Simulation summary

LaMnCuGe2 (I-4m2) by DFT (r2SCAN) -> site-resolved magnetic moment (La) 0.06 μB, site-resolved magnetic moment (Mn) 3.72 μB, site-resolved magnetic moment (Cu) 0.04 μB, site-resolved magnetic moment (Ge) -0.05 μB
Y8As4PSe3 (R-3m) by DFT (r2SCAN) -> N(EF) 0.30 per eV per atom